DFT (r2SCAN) predicts that half-Heusler ZrRhBi ((001)-plane biaxial strain: +2%, cell clamped out of plane) has a mean distance to the nearest neighbour of 2.811 Å, a shortest distance from Rh to its first shell of neighbours of 2.811 Å and a longest distance from Rh to its first shell of neighbours of 2.811 Å.

DFT (r2SCAN) gives BaCuAl2 (R-3m) (on the lattice of BaPtAl2) a mean distance to the nearest neighbour of 2.809 Å and a mean distance from the Cu site to its 6 nearest neighbours of 2.559 Å.

DFT (r2SCAN) gives TaAu intermetallic (P4/mmm, #123) (keeping the TaPt lattice) a mean distance to the nearest neighbour of 2.803 Å and a mean distance from the Au site to its 12 nearest neighbours of 2.836 Å.

DFT (r2SCAN) gives gold bismuth telluride (AuBiTe2) (R-3m, #166) (keeping the InBiTe2 lattice) a mean distance to the nearest neighbour of 3.195 Å and a mean distance from the Au site to its 6 nearest neighbours of 3.157 Å.

DFT (r2SCAN) predicts that niobium diphosphide (C2/m, #12) ([010] axis strained by +3.6%, remaining dimensions unchanged) has a mean distance to the nearest neighbour of 2.478 Å, a shortest distance from P to its first shell of neighbours of 2.204 Å and a longest distance from P to its first shell of neighbours of 2.955 Å.

DFT (r2SCAN) predicts that SrCaAl2Si2O8F2 (C2, #5) ((010)-plane biaxial strain: -2.25%, cell clamped out of plane) has a mean distance to the nearest neighbour of 1.759 Å, a shortest distance from Sr to its first shell of neighbours of 2.373 Å and a longest distance from Sr to its first shell of neighbours of 2.597 Å.

DFT (r2SCAN) gives SrPdCu2 intermetallic (R-3m, #166) (keeping the SrAgCu2 lattice) a mean distance to the nearest neighbour of 2.650 Å and a mean distance from the Pd site to its 6 nearest neighbours of 2.555 Å.

DFT (r2SCAN) gives Zn2GeO4 (Imma) (on the lattice of Zn2SiO4) a mean distance to the nearest neighbour of 1.842 Å and a mean distance from the Ge site to its 4 nearest neighbours of 1.750 Å.

DFT (r2SCAN) gives hafnium titanium aluminum boride (HfTi2AlB) (P4/mmm, #123) (keeping the HfTi2InB lattice) a mean distance to the nearest neighbour of 2.375 Å and a mean distance from the Al site to its 12 nearest neighbours of 3.122 Å.

DFT (PBEsol) predicts that GaAl2PSb2 (P3m1) (on the lattice of GaAl2PAs2) has a mean distance to the nearest neighbour of 2.385 Å and a mean distance from the Sb site to its 4 nearest neighbours of 2.487 Å.

DFT (r2SCAN) predicts that NbNiGe (P63mc) (on the lattice of ZrNiGe) has a mean distance to the nearest neighbour of 2.492 Å and a mean distance from the Nb site to its 14 nearest neighbours of 2.964 Å.

DFT (r2SCAN) gives ScIn3 intermetallic (I4/mmm, #139) (keeping the YIn3 lattice) a mean distance to the nearest neighbour of 3.155 Å and a mean distance from the Sc site to its 12 nearest neighbours of 3.293 Å.

DFT (r2SCAN) predicts that GaAsSiO (P4/nmm, #129) (keeping the CrAsSiO lattice) has a mean distance to the nearest neighbour of 2.264 Å and a mean distance from the Ga site to its 4 nearest neighbours of 2.100 Å.

DFT (PBEsol) predicts that Ru7Al2 intermetallic (P-3m1, #164) (keeping the Fe7Al2 lattice) has a mean distance to the nearest neighbour of 2.383 Å and a mean distance from the Ru site to its first shell of neighbours of 2.542 Å.

DFT (r2SCAN) predicts that tetragonal lead titanium oxide (P4mm, #99) (strained +2.4% in shear between [100] and [001]) has a mean distance to the nearest neighbour of 1.987 Å, a shortest distance from O to its first shell of neighbours of 1.762 Å and a longest distance from O to its first shell of neighbours of 2.001 Å.

DFT (r2SCAN) predicts that chromium palladium platinum nitride (Cr6PdPtN2) (Fm-3m, #225) (strained +4.5% in shear between [001] and [110]) has a mean distance to the nearest neighbour of 2.052 Å, a shortest distance from Pt to its first shell of neighbours of 2.649 Å and a longest distance from Pt to its first shell of neighbours of 2.735 Å.

DFT (PBEsol) gives titanium gallium nitride (Ti2Ga3N5) (Imm2, #44) (keeping the Sc2Ga3N5 lattice) a mean distance to the nearest neighbour of 1.994 Å and a mean distance from the Ti site to its 4 nearest neighbours of 2.021 Å.

DFT (r2SCAN) predicts that RuWCN (I41md, #109) (keeping the TiWCN lattice) has a mean distance to the nearest neighbour of 2.022 Å and a mean distance from the Ru site to its 6 nearest neighbours of 2.176 Å.

DFT (r2SCAN) predicts that TiRhPdAg intermetallic (Pmmm, #47) (keeping the ZrRhPdAg lattice) has a mean distance to the nearest neighbour of 2.754 Å and a mean distance from the Ti site to its 12 nearest neighbours of 2.852 Å.

DFT (PBEsol) predicts that Mn2FeAl3 intermetallic (P4/mmm, #123) (strained +2.25% in shear between [001] and [110]) has a mean distance to the nearest neighbour of 2.461 Å, a shortest distance from Al to its first shell of neighbours of 2.409 Å and a longest distance from Al to its first shell of neighbours of 3.168 Å.

DFT (r2SCAN) gives Hf3CO2 (I4/mmm, #139) a mean distance to the nearest neighbour of 2.221 Å and a lattice constant a of 3.234 Å.

DFT (r2SCAN) gives tungsten nickel boride (WNiB) (Cmcm, #63) (keeping the TaNiB lattice) a mean distance to the nearest neighbour of 2.125 Å and a mean distance from the W site to its 11 nearest neighbours of 2.503 Å.

DFT (r2SCAN) predicts that CuSiAsSe (R3m) (on the lattice of CuSiAsS) has a mean distance to the nearest neighbour of 2.248 Å and a mean distance from the Se site to its 4 nearest neighbours of 2.273 Å.

hybrid DFT (HSE06) predicts that potassium lithium cadmium sulfide (KLiCdS2) (I-4m2, #119) (keeping the KLiZnS2 lattice) has a mean distance to the nearest neighbour of 2.661 Å and a mean distance from the Cd site to its 4 nearest neighbours of 2.493 Å.